## corundum (Al2O3), Al monovacancy, overall spin moment 1 μB when the defect charge is -2, 0 μB when it is -3
HISS results
remark: such values missed their lab check
full width at half maximum of the emission band at 0 K for electron capture at charge -2: 0.84 eV

## gallium zinc oxide (amorphous, 2 Ga per 1 Zn), Zn atom (neighbours O at 1.92, 1.97, 2.00 and 2.02 Å; nearest metal Zn at 3.08 Å; 4.44 Å from the defect) at an O vacancy (charge +1; the missing O was bonded to 2 Ga and 1 Zn; nearest metals Ga at 1.9 Å, Zn at 2.3 Å, Ga at 2.4 Å, Ga at 2.9 Å and Ga at 3.3 Å)
LAK on r2SCAN geometries results
remark: not checked against measurements; a learned potential made the glass; the isotropic part lacks core polarization; this form is never the stable one in HSE06
zinc-67 isotropic hyperfine constant: 20.4 MHz
⁶⁷Zn HFC tensor principal value of least magnitude: 19.3 MHz
⁶⁷Zn hyperfine principal value (intermediate in magnitude): 19.6 MHz
largest-magnitude principal component of the zinc-67 hyperfine interaction: 22.3 MHz

## Hf0.5Zr0.5O2 (polar orthorhombic Pca2₁) doped with Y on 6.25% of the cation sublattice and charge-balanced by vacancies on 1.56% of O sites, (111) film, +2% biaxial strain, one Hf15Zr15Y2O63 SQS
DFT-r2SCAN results
remark: not checked against measurements
a-axis lattice constant: 5.319 Å
lattice constant b: 5.111 Å
c-axis lattice parameter: 5.139 Å

## gaseous WCl3, p = 10 Pa, p(N2) = 100 Pa
unimolecular rate theory on PBE0-D3(BJ) results
remark: the same calculation in ωB97M-V missed its lab check on main-group rates; a ground state's spin is unsure
log10(k_max / s⁻¹) for total one-step unimolecular decomposition at 100 °C, with k_max an upper bound: -45.2
log10(k_max / s⁻¹) for total one-step unimolecular decomposition at 200 °C, with k_max an upper bound: -33.0
log10(k_max / s⁻¹) for total one-step unimolecular decomposition at 300 °C, with k_max an upper bound: -25.0
log10(k_max / s⁻¹) for total one-step unimolecular decomposition at 400 °C, with k_max an upper bound: -19.5

## AlCl3 adsorbed on β-Si3N4(0001) with 6.0 NH2 and 6.0 NH per nm², coverage 0.67 per nm², intact
CCSD(T)-corrected RPA+rSE//r2SCAN+rVV10 results
remark: not checked against measurements; counts from the monomer, though the vapour can be largely dimers
ΔE_ads (negative means binding): -2.30 eV

## C in #227, pure shear stress on the (110) plane in the [1-10] direction
DFT-r2SCAN results
remark: this method missed its lab check; another distortion may set in much earlier
theoretical strength in shear τth (first local maximum of the Cauchy stress): 139.4 GPa
theoretical strength as a fraction of the shear modulus (τth/μ): 0.280

## InGaZnO4 with an amorphous structure, Ga atom (bonded to 5 O; 3.16 Å from the defect) at interstitial H (charge -1; as H on metal; nearest metals Ga at 1.9 Å, In at 1.9 Å, Ga at 3.2 Å, Ga at 3.2 Å and Ga at 3.4 Å)
HSE06 on r2SCAN geometries results
remark: such values missed their lab check; a learned potential made the glass; usually not the lowest form at this charge; includes a lasting rearrangement of the glass
⁷¹Ga NMR quadrupolar coupling parameter C_Q: -21.8 MHz

## the reaction Ti(N(CH3)2)2* → Ti(N(CH3)2)* + N(CH3)2* on Al-terminated Al3Ti(110)
harmonic transition-state theory on rev-vdW-DF2 results
remark: this method missed its lab check on barriers; the program warned about an electronic state
log10(k_rev/s⁻¹) at 300 °C, per site at unit coverages: 9.9